We ran DFT-LDA on a sheet of VTe4 in P4/nbm (1 layer) (remark: doubtful) and found that its spin polarization near the Fermi level is 17.92 %.